DFT results

CrNi2Ir (112) (I-4m2), CrNi2Ir termination above CrNi2Ir | r2SCAN | γ_surf 2.31 J/m²